First-principles data

Ta6Fe7 (R-3m)
functional: PET-OMat-S (machine-learned potential)
heat of formation: -0.19 eV/atom

Cu4Pt4Au (Imm2)
functional: EAM (force field)
transverse wave speed c_T in a polycrystalline solid: 1.714 km s⁻¹
θ_D^el: 242.3 K

TiIrCo4 (F-43m), Nb substituting for Ti, 12.5% Nb
functional: BEEF-vdW
density of electronic states g(E) within roughly 0.4 eV on either side of the Fermi level: 1.237 states/eV per atom
electron spin polarization in an energy window around E_F: -56.11 %
M_tot per cell: 46.72 Bohr magnetons
largest local magnetic moment (spin contribution): 1.487 Bohr magnetons

Zr4Ir4SiGe3 (Pm)
functional: GGA-PBEsol
compression modulus: 206 GPa

SrIn2I4(100) slab (C2/m), t_film = 18.2 Å
functional: HSE
calculated bandgap energy: 3.11 eV

LaIrSbO (P4/nmm)
functional: SevenNet-l3i5 (machine-learned potential)
heat of formation: -1.71 eV/atom

Y5PtS4 (I4/mmm)
functional: r²SCAN
calculated bandgap energy: 0.00 eV

Pt4Cu (R-3m)
functional: GGA-PBEsol
remark: without LO-TO splitting
highest optical phonon frequency at Γ: 245 cm⁻¹